DFT results

We ran mBEEF on wurtzite cadmium selenide in P6_3mc (+3.38% shear strain between [1-100] and [0001]) and found that its energy relative to the unstrained cell is 1.550 meV/atom and its shear stress is 0.495 GPa.